Computed values

| Formula | Space group | Functional | Result |
|---|---|---|---|
| orthorhombic N3Sr2Ta | Cmc2_1 | DFT-r2SCAN | average Bader charge of Sr 1.49 e; average Bader charge of Ta 2.40 e; average Bader charge of N -1.79 e |
| monoclinic Ag5Ba2Se6Y | C2/m | r2SCAN+rVV10 | average Bader charge of Ag 0.25 e; average Bader charge of Ba 1.45 e; average Bader charge of Y 1.97 e; average Bader charge of Se -1.02 e |
| triclinic Bi2Br7Cs | P-1 | r2SCAN+rVV10 | average Bader charge of Cs 0.87 e; average Bader charge of Bi 1.50 e; average Bader charge of Br -0.55 e |
| cubic MgSr | Pm-3m | DFT-r2SCAN | average Bader charge of Sr 1.14 e; average Bader charge of Mg -1.14 e |
| monoclinic CaCsS4V | P2_1/m | r2SCAN+rVV10 | average Bader charge of Cs 0.84 e; average Bader charge of Ca 1.54 e; average Bader charge of V 1.60 e; average Bader charge of S -1.00 e |
| orthorhombic Ca2SiS4 (calcium thiosilicate) | Fddd | DFT-r2SCAN | average Bader charge of Ca 1.55 e; average Bader charge of Si 2.72 e; average Bader charge of S -1.46 e |
| Ag2HgSiTeS3 | Cm | r2SCAN+rVV10 | average Bader charge of Ag 0.38 e; average Bader charge of Hg 0.47 e; average Bader charge of Si 2.29 e; average Bader charge of Te -0.33 e; average Bader charge of S -1.06 e |
| monoclinic AgAlY | C2/m | DFT-r2SCAN | average Bader charge of Y 1.65 e; average Bader charge of Ag -1.63 e; average Bader charge of Al -0.02 e |
| SrBi2O(BO3)2 | P63/m | r2SCAN+rVV10 | average Bader charge of Sr 1.65 e; average Bader charge of Bi 1.96 e; average Bader charge of B 2.40 e; average Bader charge of O -1.48 e |
| monoclinic AuF6Pd2 | C2/m | r2SCAN+rVV10 | average Bader charge of Pd 1.17 e; average Bader charge of Au 1.18 e; average Bader charge of F -0.59 e |
| orthorhombic La3Si4Sr3 | Amm2 | DFT-r2SCAN | average Bader charge of Sr 1.16 e; average Bader charge of La 1.11 e; average Bader charge of Si -1.63 e |
| hexagonal MnSb2Y6 | P-62m | r2SCAN+rVV10 | average Bader charge of Y 1.21 e; average Bader charge of Mn -2.87 e; average Bader charge of Sb -2.19 e |
| orthorhombic La3Rh2Zn9 | Immm | DFT-r2SCAN | average Bader charge of La 1.38 e; average Bader charge of Rh -0.91 e; average Bader charge of Zn -0.26 e |
| tetragonal Sr2RhO4 (distrontium rhodate) | I4/mmm | DFT-r2SCAN | average Bader charge of Sr 1.60 e; average Bader charge of Rh 1.62 e; average Bader charge of O -1.21 e |
| monoclinic AuCs2Cu2I6 | C2/m | r2SCAN+rVV10 | average Bader charge of Cs 0.83 e; average Bader charge of Cu 0.37 e; average Bader charge of Au 0.04 e; average Bader charge of I -0.41 e |
| orthorhombic Cu3Zn9Zr2 | Cmcm | DFT-r2SCAN | average Bader charge of Zr 1.49 e; average Bader charge of Cu -0.46 e; average Bader charge of Zn -0.18 e |